Computed values

* tetragonal Mn5O13Sr5 (P4/m, No. 83), ion: H, by: interstitial, directions: 3: r2SCAN (on a learned potential's structures, which DFT didn't relax again where its forces were small, with any size correction from that potential's own relaxations) Em (H_i, 3D) 0.48 eV
* (01-15) rhombohedral Co11Ge5Tc4 surface (R-3m, No. 166): DFT (r2SCAN) surface energy γ 2.09 J/m²
* tetragonal Bi2BrLuO4 (P4/mmm, No. 123): DFT (r2SCAN) formation energy per atom -2.15 eV/atom
* orthorhombic CoGd2Sn4 (Amm2, No. 38): DFT (r2SCAN) cell volume per atom 24.1 Å³ per atom